Relaxed structures from a DFT study of an O vacancy near the interface of orthorhombic Hf0.5Zr0.5O2(100) on amorphous Al2O3

They can include metastable forms and reference structures, such as a clean host or a free molecule. Learned potentials proposed many of the starting structures, and made any amorphous part.

A periodic cell (Al54Hf25O180Zr25, charge +2), relaxed in r2SCAN:
284
Lattice="11.3069 0 0 0.0483 11.343 0 0 0 24.4208" pbc="T T T"
O 6.207 1.591 0.097
O 7.12 3.975 0.068
O 3.635 8.183 0.116
O 7.536 8.698 0.103
O 4.51 10.745 0.076
O 1.423 3.42 0.169
O 4.697 4.481 0.22
O 8.639 6.134 0.161
O 10.095 10.093 0.364
O 8.949 2.178 0.451
O 11.149 6.472 0.491
O 1.844 11.005 0.497
Zr 6.422 11.107 0.97
Zr 4.157 6.388 1.066
Zr 1.919 1.659 1.152
Zr 8.869 4.268 1.161
Zr 11.106 8.338 1.24
Hf 1.082 5.076 1.423
Hf 9.872 0.628 1.547
Hf 5.543 3.044 1.463
Hf 7.558 7.228 1.511
Hf 3.26 9.738 1.47
O 3.798 1.814 1.8
O 8.179 10.945 1.955
O 10.661 4.031 2.056
O 1.555 8.608 2.062
O 5.938 6.177 2.227
O 9.447 7.929 2.413
O 0.415 1.138 2.492
O 2.798 5.643 2.527
O 5.09 10.221 2.471
O 7.314 3.415 2.569
O 6.072 1.214 2.701
O 3.869 8.002 2.732
O 1.635 3.397 2.781
O 8.373 5.678 2.793
O 10.579 10.276 2.843
O 0.371 6.41 3.086
O 7.097 8.549 3.105
O 2.643 10.945 3.116
O 9.388 1.768 3.202
O 4.875 3.941 3.216
Zr 4.351 0.645 3.731
Zr 8.812 9.664 3.716
Zr 11.148 2.893 3.786
Zr 2.116 7.431 3.792
Zr 6.591 5.131 3.871
Hf 7.556 1.848 4.081
Hf 3.071 4.085 4.118
Hf 9.883 6.371 4.081
Hf 5.33 8.652 4.094
Hf 0.804 10.897 4.097
O 3.163 2.021 4.622
O 0.933 8.858 4.641
O 7.711 11.118 4.621
O 9.994 4.337 4.657
O 5.437 6.613 4.702
O 0.138 1.276 5.13
O 2.403 5.823 5.132
O 9.208 8.095 5.093
O 4.683 10.388 5.124
O 6.929 3.535 5.202
O 5.794 1.306 5.365
O 1.298 3.551 5.404
O 8.089 5.833 5.39
O 3.547 8.125 5.38
O 10.352 10.37 5.421
O 8.834 2.021 5.832
O 4.335 4.285 5.847
O 11.121 6.562 5.813
O 6.616 8.845 5.813
O 2.078 11.075 5.836
Zr 1.939 1.784 6.407
Zr 8.736 4.084 6.424
Zr 4.216 6.362 6.412
Zr 10.995 8.629 6.399
Zr 6.5 10.903 6.389
Hf 9.97 0.609 6.723
Hf 5.49 2.873 6.748
Hf 0.952 5.138 6.727
Hf 7.751 7.416 6.722
Hf 3.251 9.692 6.741
O 3.783 1.7 7.288
O 10.57 3.976 7.307
O 6.07 6.246 7.264
O 1.526 8.572 7.293
O 8.312 10.803 7.305
O 0.443 1.099 7.745
O 2.72 5.649 7.724
O 7.256 3.404 7.796
O 9.512 7.943 7.773
O 5.041 10.192 7.806
O 6.149 1.142 8.023
O 1.6 3.377 8.044
O 8.434 5.666 8.014
O 3.892 7.945 8.002
O 10.644 10.191 8.027
O 9.385 1.749 8.496
O 4.885 3.967 8.498
O 0.355 6.278 8.462
O 7.152 8.5 8.476
O 2.673 10.789 8.507
Zr 4.38 0.579 9.031
Zr 6.6 5.154 9.032
Zr 2.102 7.384 9.007
Zr 11.095 2.851 9.052
Zr 8.841 9.701 9.072
Hf 0.812 10.806 9.298
Hf 7.584 1.855 9.42
Hf 3.075 4.01 9.355
Hf 9.867 6.387 9.362
Hf 5.363 8.578 9.401
O 5.347 6.538 9.844
O 3.171 1.96 9.916
O 0.895 8.792 9.922
O 10.049 4.357 10.011
O 7.698 11.161 9.966
O 0.16 1.171 10.322
O 2.401 5.726 10.251
O 6.952 3.571 10.412
O 9.26 8.105 10.441
O 4.718 10.33 10.528
O 8.037 5.867 10.585
O 10.286 10.42 10.64
O 5.718 1.34 10.678
O 1.286 3.46 10.707
O 3.491 8.074 10.663
O 6.725 8.872 11.051
O 8.857 2.019 11.19
O 4.309 4.241 11.221
O 11.08 6.602 11.209
O 2.076 10.892 11.203
Zr 1.88 1.544 11.516
Zr 4.065 6.284 11.632
Zr 8.623 4.161 11.68
Zr 11.032 8.74 11.654
Zr 6.507 10.867 11.676
Hf 0.784 5.038 11.869
Hf 7.84 7.398 11.98
Hf 10.009 0.607 12.149
Hf 3.389 9.554 12.112
Hf 5.36 2.77 12.152
O 5.891 6.774 12.383
O 3.437 1.96 12.726
O 10.446 4.103 12.675
O 2.298 5.949 12.737
O 8.415 10.678 12.696
O 1.474 8.552 12.814
O 0.391 1.611 12.937
O 7.089 3.437 13.009
O 6.115 0.98 13.16
O 8.354 5.729 13.183
O 9.643 8.086 13.176
O 11.05 10.341 13.157
O 5.189 9.864 13.257
O 3.796 7.719 13.382
O 9.433 1.953 13.937
Al 10.986 2.948 13.943
O 1.369 3.874 13.879
Al 5.594 7.777 13.907
O 7.338 8.252 13.855
O 2.836 10.47 13.907
Al 2.085 7.186 14.037
Al 8.645 9.485 14.029
Al 2.886 2.875 14.146
O 4.413 3.767 14.124
Al 1.176 9.936 14.175
Al 7.922 2.715 14.356
O 0.26 6.384 14.555
Al 6.304 0.349 14.756
Al 7.652 5.708 14.794
Al 10.102 7.335 14.784
O 5.907 6.064 14.86
Al 4.174 9.976 14.995
Al 4.453 5.126 15.179
O 7.678 10.519 15.2
O 2.758 5.808 15.337
O 1.589 8.443 15.307
Al 0.989 4.951 15.385
O 7.022 1.761 15.491
O 2.3 2.115 15.526
O 8.124 4.104 15.473
O 5.084 8.467 15.473
O 9.915 9.045 15.486
O 10.858 3.817 15.611
O 0.755 10.979 15.643
O 4.977 0.017 15.796
O 8.815 6.646 15.858
Al 1.617 0.934 16.511
Al 11.017 9.937 16.572
O 3.256 9.955 16.59
Al 9.443 3.863 16.672
Al 8.263 10.739 16.764
Al 2.234 8.644 16.947
O 4.453 4.889 16.952
Al 5.271 7.849 17.101
Al 7.304 2.075 17.174
O 1.214 5.243 17.224
O 9.073 2.237 17.324
O 9.818 10.886 17.443
Al 2.95 5.671 17.477
O 6.585 6.568 17.497
O 3.448 7.411 17.533
Al 4.34 11.065 17.479
O 7.218 0.376 17.741
Al 8.577 6.616 17.741
O 2.811 0.724 17.834
O 0.438 1.377 17.784
O 0.732 9.172 17.794
O 6.421 3.267 17.913
O 5.517 9.395 17.887
Al 5.909 4.887 17.952
O 9.052 4.935 18.022
O 10.328 7.127 18.263
Al 10.105 1.163 18.375
Al 0.276 5.875 18.584
O 5.042 0.175 19.073
Al 1.658 1.133 19.165
O 3.173 5.42 19.307
O 1.368 7.093 19.284
Al 0.075 8.362 19.29
Al 6.943 0.14 19.474
Al 5.082 9.345 19.591
O 1.721 2.901 19.72
O 5.854 4.971 19.709
O 8.049 6.788 19.665
O 10.239 2.238 19.819
O 10.937 4.827 19.834
O 5.056 7.556 19.837
O 3.269 9.219 19.791
O 8.895 0.266 19.858
Al 3.147 7.285 19.908
O 0.535 11.191 19.949
Al 9.114 5.133 20.04
O 9.844 8.931 20.105
Al 3.105 3.921 20.24
O 6.857 1.652 20.343
O 4.478 2.834 20.306
O 8.119 3.749 20.341
Al 6.351 6.497 20.343
O 6.551 10.041 20.363
O 2.75 0.567 20.497
Al 4.429 1.082 20.466
Al 0.161 3.273 20.453
Al 6.286 3.4 20.516
Al 8.637 2.053 20.645
Al 2.081 10.248 20.726
Al 10.28 10.61 20.655
O 0.863 8.91 20.936
Al 8.964 7.726 21.176
O 9.33 6.015 21.597
O 3.077 7.193 21.805
O 2.562 4.327 21.926
O 5.013 0.288 21.953
O 7.766 8.698 22.038
O 0.274 2.794 22.14
O 6.447 6.263 22.068
Al 6.352 10.313 22.121
O 6.257 3.505 22.31
O 8.779 2.07 22.394
O 0.501 6.374 22.406
Al 0.311 8.132 22.418
O 2.809 10.105 22.388
O 10.32 10.595 22.392
O 5.325 8.898 22.527
Al 2.153 5.917 22.662
Al 3.63 8.585 22.832
Al 1.851 3.008 22.934
O 9.903 8.018 22.878
Al 3.658 0.144 23.124
Al 6.613 7.78 23.117
Al 10.084 6.015 23.328
O 2.778 1.621 23.377
Al 10.22 2.486 23.422
Al 6.064 4.977 23.416
Al 8.858 9.601 23.422
O 7.471 10.893 23.372
Al 7.357 2.48 23.454
O 10.054 4.236 23.776
O 0.848 8.963 23.826
Al 0.272 10.703 23.825
O 11.157 1.118 24.24
O 5.927 6.683 24.324
O 2.428 5.85 24.378

A periodic cell (Al54Hf25O180Zr25), relaxed in r2SCAN:
284
Lattice="11.3069 0 0 0.0483 11.343 0 0 0 24.4208" pbc="T T T"
O 7.114 3.96 0.026
O 6.194 1.596 0.078
O 3.616 8.185 0.108
O 7.518 8.699 0.113
O 4.487 10.777 0.09
O 1.387 3.41 0.162
O 4.695 4.483 0.218
O 8.623 6.119 0.16
O 10.077 10.085 0.377
O 8.992 2.174 0.502
O 11.13 6.457 0.514
O 1.813 10.986 0.522
Zr 6.424 11.099 0.938
Zr 1.912 1.65 1.135
Zr 8.865 4.248 1.147
Zr 4.141 6.39 1.051
Zr 11.101 8.329 1.233
Hf 1.076 5.069 1.416
Hf 9.876 0.617 1.546
Hf 5.541 3.042 1.453
Hf 7.549 7.214 1.502
Hf 3.253 9.734 1.459
O 3.789 1.82 1.795
O 8.17 10.946 1.961
O 10.654 4.039 2.069
O 1.553 8.594 2.062
O 5.933 6.159 2.221
O 9.443 7.919 2.414
O 0.416 1.134 2.494
O 2.799 5.636 2.524
O 5.094 10.211 2.465
O 7.311 3.408 2.552
O 6.068 1.214 2.695
O 3.871 7.996 2.728
O 1.635 3.393 2.78
O 8.372 5.669 2.794
O 10.582 10.263 2.854
O 0.378 6.402 3.099
O 7.098 8.536 3.105
O 2.648 10.937 3.121
O 9.395 1.757 3.218
O 4.878 3.932 3.215
Zr 4.355 0.64 3.722
Zr 8.808 9.656 3.709
Zr 11.151 2.89 3.783
Zr 2.12 7.428 3.789
Zr 6.593 5.127 3.865
Hf 7.559 1.841 4.073
Hf 3.075 4.083 4.113
Hf 9.885 6.367 4.074
Hf 5.331 8.655 4.087
Hf 0.808 10.896 4.098
O 3.175 2.018 4.622
O 0.947 8.858 4.643
O 7.716 11.114 4.62
O 10.004 4.335 4.659
O 5.442 6.613 4.693
O 0.15 1.276 5.133
O 2.416 5.822 5.13
O 9.219 8.093 5.09
O 4.691 10.39 5.121
O 6.942 3.529 5.188
O 5.803 1.303 5.369
O 1.313 3.549 5.409
O 8.097 5.83 5.383
O 3.558 8.126 5.38
O 10.365 10.369 5.428
O 8.842 2.016 5.831
O 4.35 4.286 5.841
O 11.131 6.56 5.813
O 6.627 8.847 5.804
O 2.089 11.076 5.837
Zr 1.956 1.784 6.412
Zr 8.753 4.082 6.419
Zr 4.232 6.363 6.412
Zr 11.013 8.629 6.405
Zr 6.513 10.902 6.392
Hf 9.985 0.612 6.726
Hf 5.502 2.873 6.748
Hf 0.97 5.141 6.729
Hf 7.771 7.419 6.715
Hf 3.265 9.694 6.744
O 3.794 1.707 7.296
O 10.591 3.976 7.302
O 6.089 6.249 7.251
O 1.546 8.572 7.292
O 8.324 10.811 7.305
O 0.461 1.104 7.744
O 2.74 5.652 7.72
O 7.269 3.405 7.774
O 9.531 7.945 7.766
O 5.057 10.195 7.802
O 6.157 1.148 8.036
O 8.461 5.667 7.997
O 3.911 7.95 8.005
O 10.659 10.197 8.031
O 1.621 3.383 8.06
O 9.407 1.758 8.489
O 4.904 3.971 8.495
O 0.384 6.282 8.457
O 7.17 8.503 8.456
O 2.692 10.801 8.502
Zr 6.632 5.158 9.025
Zr 2.131 7.38 9.018
Zr 4.399 0.577 9.053
Zr 11.116 2.86 9.063
Zr 8.851 9.71 9.086
Hf 0.83 10.819 9.301
Hf 7.612 1.855 9.424
Hf 3.105 4.004 9.373
Hf 9.893 6.39 9.359
Hf 5.392 8.578 9.409
O 5.374 6.534 9.832
O 3.197 1.963 9.94
O 0.938 8.806 9.914
O 10.068 4.363 9.999
O 7.714 11.173 9.966
O 0.196 1.187 10.321
O 2.446 5.725 10.255
O 7.015 3.585 10.371
O 9.31 8.111 10.422
O 4.746 10.328 10.513
O 8.067 5.889 10.56
O 10.311 10.436 10.63
O 5.741 1.35 10.719
O 1.313 3.474 10.733
O 3.528 8.06 10.672
O 6.794 8.891 11.008
O 8.893 2.02 11.171
O 4.364 4.229 11.233
O 11.129 6.602 11.189
O 2.112 10.91 11.194
Zr 1.889 1.55 11.547
Zr 8.634 4.168 11.67
Zr 4.112 6.274 11.651
Zr 11.07 8.756 11.654
Zr 6.524 10.864 11.71
Hf 0.813 5.051 11.904
Hf 7.893 7.427 11.972
Hf 3.395 9.541 12.119
Hf 10.017 0.615 12.173
Hf 5.348 2.739 12.222
O 5.921 6.84 12.351
O 10.464 4.114 12.668
O 2.361 5.928 12.749
O 8.454 10.679 12.691
O 3.437 1.972 12.776
O 1.513 8.534 12.796
O 0.397 1.63 12.95
O 7.101 3.411 12.985
O 8.347 5.725 13.123
O 9.687 8.087 13.134
O 11.117 10.357 13.12
O 6.125 0.927 13.218
O 5.202 9.805 13.181
O 3.826 7.706 13.443
O 7.396 8.279 13.837
O 9.426 1.973 13.914
O 1.379 3.874 13.912
Al 5.638 7.813 13.899
O 2.863 10.456 13.901
Al 10.978 2.968 13.958
Al 2.116 7.168 14.059
Al 8.686 9.53 14.085
Al 2.901 2.901 14.201
O 4.418 3.81 14.15
Al 1.196 9.923 14.206
Al 7.922 2.738 14.374
O 0.317 6.364 14.48
Al 10.192 7.362 14.743
Al 7.702 5.746 14.764
O 5.955 6.093 14.804
Al 6.41 0.353 14.854
Al 4.21 9.969 15.01
Al 4.493 5.193 15.202
O 7.809 10.599 15.249
O 1.587 8.43 15.294
O 8.133 4.149 15.431
Al 0.979 4.955 15.414
O 2.769 5.822 15.372
O 10.034 9.05 15.403
O 6.966 1.855 15.502
O 5.264 8.546 15.488
O 2.324 2.104 15.56
O 10.831 3.845 15.605
O 0.751 10.977 15.643
O 8.929 6.629 15.764
O 5.062 11.341 15.806
Al 1.626 0.905 16.518
O 3.225 9.963 16.526
Al 10.98 9.976 16.602
Al 9.402 3.929 16.676
O 4.489 4.952 16.961
Al 6.224 8.274 16.963
Al 2.204 8.662 16.955
Al 8.122 10.205 16.98
Al 7.315 1.993 17.197
O 1.179 5.229 17.234
O 9.072 2.29 17.288
O 6.734 6.554 17.426
Al 2.937 5.687 17.469
O 9.754 10.858 17.461
Al 4.327 11.027 17.494
O 7.27 0.304 17.74
Al 8.613 6.775 17.675
O 0.425 1.354 17.764
O 3.071 7.405 17.785
O 0.706 9.183 17.817
O 2.772 0.658 17.86
O 6.473 3.263 17.91
Al 5.984 4.912 17.902
O 5.32 9.435 17.927
O 9.013 5.026 18.002
Al 10.062 1.141 18.249
O 10.336 7.142 18.251
Al 0.237 5.849 18.611
O 5.041 0.314 19.01
Al 1.62 1.095 19.174
O 3.106 5.362 19.297
Al 0.042 8.348 19.309
Al 6.876 0.119 19.449
O 1.208 7.011 19.507
Al 4.988 9.236 19.612
O 1.66 2.856 19.732
O 5.867 4.977 19.662
O 8.007 6.806 19.721
O 10.178 2.129 19.779
O 10.857 4.751 19.805
Al 3.054 7.257 19.763
O 3.211 9.218 19.848
O 4.99 7.498 19.878
O 8.777 0.188 19.99
Al 9.05 5.134 19.998
O 0.512 11.196 19.988
O 9.823 8.905 20.136
Al 3.039 3.894 20.232
O 4.439 2.851 20.303
O 8.109 3.712 20.33
Al 6.314 6.488 20.347
O 6.415 10.028 20.349
Al 4.42 1.097 20.446
O 6.802 1.64 20.355
Al 0.073 3.202 20.417
Al 6.261 3.395 20.44
O 2.74 0.565 20.518
Al 8.587 1.985 20.639
Al 10.236 10.596 20.663
Al 2.045 10.256 20.755
O 0.816 8.953 20.98
Al 8.914 7.703 21.161
O 9.311 5.994 21.593
O 3.033 7.181 21.806
O 2.506 4.299 21.93
O 4.995 0.313 21.961
O 7.739 8.716 22.038
O 0.206 2.755 22.124
O 6.423 6.27 22.08
Al 6.316 10.312 22.1
O 6.196 3.535 22.261
O 8.718 2.066 22.409
O 0.464 6.353 22.444
Al 0.277 8.111 22.414
O 2.778 10.109 22.422
O 10.277 10.583 22.413
Al 2.127 5.905 22.643
O 5.292 8.908 22.554
Al 3.589 8.563 22.802
Al 1.783 2.984 22.914
O 9.869 7.999 22.898
Al 3.64 0.149 23.111
Al 6.586 7.795 23.116
Al 10.062 6 23.308
O 2.731 1.61 23.389
Al 7.248 2.501 23.358
Al 10.173 2.464 23.426
Al 6.046 4.989 23.398
Al 8.845 9.595 23.407
O 7.43 10.882 23.377
O 10.038 4.223 23.777
O 0.816 8.943 23.832
Al 0.248 10.684 23.818
O 11.149 1.099 24.23
O 5.917 6.692 24.332
O 2.417 5.838 24.372

A periodic cell (Al54Hf25O180Zr25, charge +2), relaxed in r2SCAN:
284
Lattice="11.3069 0 0 0.0483 11.343 0 0 0 24.4208" pbc="T T T"
O 6.214 1.591 0.107
O 7.116 3.977 0.076
O 3.629 8.186 0.121
O 7.513 8.716 0.119
O 4.501 10.754 0.087
O 1.412 3.423 0.171
O 4.695 4.487 0.233
O 8.632 6.139 0.164
O 10.088 10.092 0.365
O 8.95 2.183 0.454
O 11.144 6.468 0.497
O 1.839 11.003 0.499
Zr 6.429 11.098 0.958
Zr 1.925 1.663 1.147
Zr 4.156 6.393 1.068
Zr 8.872 4.275 1.158
Zr 11.108 8.337 1.232
Hf 1.084 5.081 1.424
Hf 9.875 0.633 1.541
Hf 5.551 3.047 1.469
Hf 7.555 7.235 1.513
Hf 3.262 9.743 1.474
O 3.801 1.824 1.807
O 8.182 10.956 1.959
O 10.663 4.038 2.06
O 1.559 8.609 2.06
O 5.938 6.188 2.24
O 9.452 7.936 2.413
O 0.418 1.15 2.489
O 2.804 5.65 2.532
O 5.097 10.226 2.477
O 7.322 3.423 2.579
O 6.078 1.224 2.713
O 3.876 8.011 2.738
O 1.642 3.407 2.786
O 8.378 5.688 2.8
O 10.589 10.286 2.838
O 0.379 6.416 3.09
O 7.106 8.557 3.114
O 2.65 10.958 3.116
O 9.396 1.772 3.207
O 4.887 3.95 3.225
Zr 4.36 0.657 3.73
Zr 8.82 9.678 3.709
Zr 11.153 2.906 3.783
Zr 2.123 7.441 3.791
Zr 6.602 5.141 3.874
Hf 7.565 1.862 4.084
Hf 3.08 4.099 4.118
Hf 9.89 6.386 4.078
Hf 5.338 8.668 4.094
Hf 0.81 10.915 4.088
O 3.178 2.035 4.626
O 0.947 8.877 4.634
O 7.719 11.131 4.624
O 10.003 4.351 4.661
O 5.46 6.631 4.714
O 0.153 1.293 5.131
O 2.422 5.838 5.137
O 9.22 8.111 5.089
O 4.697 10.407 5.13
O 6.944 3.552 5.216
O 5.811 1.325 5.385
O 1.312 3.567 5.408
O 8.106 5.85 5.403
O 3.562 8.143 5.38
O 10.362 10.39 5.412
O 8.85 2.042 5.837
O 11.139 6.579 5.808
O 6.625 8.866 5.825
O 2.091 11.095 5.836
O 4.35 4.3 5.856
Zr 1.963 1.803 6.404
Zr 8.755 4.101 6.426
Zr 4.24 6.38 6.413
Zr 11.015 8.647 6.384
Zr 6.521 10.922 6.392
Hf 9.995 0.632 6.713
Hf 0.973 5.16 6.722
Hf 7.761 7.435 6.727
Hf 3.27 9.715 6.732
Hf 5.509 2.897 6.761
O 3.803 1.728 7.294
O 10.588 4.001 7.307
O 6.09 6.261 7.281
O 1.553 8.588 7.278
O 8.335 10.834 7.3
O 0.465 1.124 7.745
O 2.742 5.671 7.728
O 7.282 3.425 7.82
O 9.53 7.964 7.755
O 5.059 10.225 7.814
O 1.62 3.404 8.049
O 8.444 5.693 8.037
O 3.924 7.969 7.997
O 10.681 10.212 8.001
O 6.161 1.175 8.062
O 9.409 1.763 8.503
O 4.91 4.005 8.514
O 0.38 6.3 8.458
O 7.175 8.541 8.491
O 2.7 10.814 8.509
Zr 4.394 0.615 9.049
Zr 2.125 7.421 8.995
Zr 8.891 9.72 9.043
Zr 11.12 2.872 9.05
Zr 6.63 5.17 9.053
Hf 0.833 10.837 9.289
Hf 7.616 1.885 9.432
Hf 3.087 4.055 9.351
Hf 9.897 6.388 9.361
Hf 5.378 8.649 9.385
O 3.198 2.003 9.91
O 5.421 6.609 9.857
O 0.911 8.82 9.895
O 10.046 4.349 9.989
O 7.723 11.174 9.962
O 0.195 1.199 10.326
O 2.443 5.779 10.255
O 9.265 8.108 10.389
O 6.963 3.586 10.452
O 8.088 5.847 10.643
O 3.523 8.153 10.634
O 4.769 10.392 10.55
O 10.303 10.434 10.608
O 1.327 3.51 10.727
O 5.748 1.374 10.768
O 6.68 8.91 11.122
O 8.859 2.03 11.206
O 4.339 4.293 11.221
O 11.12 6.594 11.202
O 2.117 10.922 11.19
Zr 1.916 1.583 11.516
Zr 4.135 6.362 11.592
Zr 11.055 8.745 11.63
Zr 8.709 4.155 11.712
Zr 6.604 10.946 11.692
Hf 0.864 5.082 11.921
Hf 7.824 7.426 11.945
Hf 3.446 9.643 12.099
Hf 10.055 0.595 12.164
Hf 5.417 2.893 12.159
O 5.975 6.58 12.435
O 10.529 4.069 12.641
O 3.518 1.947 12.7
O 2.436 5.957 12.748
O 8.447 10.671 12.729
O 1.523 8.531 12.772
O 0.436 1.598 12.939
O 9.579 8.123 13.015
O 7.127 3.679 13.081
O 11.111 10.332 13.09
O 6.512 1.266 13.286
O 8.629 5.826 13.339
O 3.948 7.839 13.279
O 5.305 10.323 13.385
O 7.287 8.217 13.804
O 9.446 1.919 13.857
Al 11.005 2.922 13.942
O 1.423 3.84 13.909
O 2.839 10.431 13.903
Al 2.12 7.192 14.006
Al 5.649 7.563 14.001
Al 8.626 9.402 14.064
Al 7.785 2.42 14.207
Al 2.907 2.771 14.171
O 4.429 3.678 14.203
Al 1.173 9.87 14.171
O 0.236 6.324 14.37
Al 9.884 7.036 14.499
Al 6.232 0.111 14.621
Al 7.617 5.413 14.741
O 5.901 5.941 14.896
Al 4.148 9.989 15.04
Al 4.395 5.065 15.22
O 7.604 10.318 15.211
Al 0.966 4.974 15.34
O 2.746 5.834 15.298
O 1.643 8.389 15.269
O 9.919 8.834 15.331
O 2.257 1.906 15.448
O 8.018 3.828 15.473
O 5.047 8.433 15.456
O 7.325 1.374 15.595
O 10.818 3.834 15.567
O 0.685 10.859 15.628
O 4.972 0.037 15.824
O 8.74 6.439 15.827
Al 1.59 0.783 16.516
Al 10.842 9.825 16.485
Al 8.194 11.267 16.492
Al 9.398 3.832 16.637
O 3.187 9.995 16.584
Al 2.166 8.666 16.932
O 4.357 4.904 16.986
Al 5.217 7.877 17.123
Al 7.278 2.155 17.197
O 1.168 5.27 17.181
O 9.717 10.947 17.251
O 9.06 2.244 17.383
Al 2.882 5.713 17.513
O 6.505 6.591 17.515
O 3.388 7.443 17.54
Al 4.337 11.064 17.502
Al 8.528 6.586 17.681
O 0.623 9.144 17.739
O 7.164 0.468 17.807
O 0.422 1.323 17.772
O 6.294 3.311 17.823
O 2.8 0.718 17.858
O 5.392 9.426 17.89
Al 5.824 4.93 17.971
O 8.988 4.903 18.002
O 10.258 7.105 18.252
Al 10.086 1.108 18.366
Al 0.213 5.871 18.554
O 4.996 0.139 19.132
Al 1.634 1.136 19.162
O 3.134 5.438 19.327
O 1.317 7.088 19.258
Al 11.327 8.352 19.264
Al 6.939 0.12 19.483
Al 5.034 9.38 19.605
O 1.7 2.913 19.708
O 5.82 4.962 19.729
O 8.005 6.767 19.67
O 8.897 0.239 19.845
O 10.238 2.204 19.822
O 10.895 4.814 19.807
O 5.017 7.573 19.841
O 3.22 9.223 19.811
Al 3.103 7.307 19.914
O 0.512 11.169 19.941
Al 9.069 5.128 20.014
O 9.812 8.912 20.11
Al 3.085 3.924 20.242
O 4.457 2.83 20.323
O 8.091 3.73 20.323
Al 6.309 6.503 20.344
O 6.845 1.635 20.37
Al 0.135 3.272 20.439
O 6.536 10.023 20.376
O 2.702 0.583 20.53
Al 4.39 1.078 20.489
Al 6.266 3.386 20.539
Al 8.629 2.037 20.634
Al 2.039 10.253 20.733
Al 10.262 10.587 20.655
O 0.83 8.898 20.927
Al 8.927 7.705 21.161
O 9.309 5.999 21.589
O 3.045 7.2 21.811
O 2.554 4.326 21.934
O 4.986 0.288 21.972
O 0.263 2.804 22.135
O 6.407 6.267 22.074
O 7.753 8.684 22.053
Al 6.328 10.319 22.122
O 6.248 3.506 22.326
O 8.773 2.073 22.391
O 0.484 6.362 22.409
Al 0.289 8.122 22.409
O 2.777 10.107 22.398
O 10.303 10.581 22.393
O 5.302 8.905 22.54
Al 2.137 5.914 22.665
Al 3.604 8.587 22.834
Al 1.837 3.009 22.932
O 9.887 8.001 22.887
Al 3.631 0.14 23.136
Al 6.59 7.786 23.121
Al 10.069 6.016 23.316
O 2.765 1.626 23.394
Al 10.214 2.489 23.414
Al 6.056 4.98 23.423
Al 8.848 9.593 23.417
O 7.459 10.892 23.369
Al 7.355 2.482 23.454
O 10.042 4.238 23.777
O 0.834 8.955 23.819
Al 0.262 10.697 23.819
O 11.152 1.115 24.231
O 5.93 6.686 24.339
O 2.425 5.854 24.381
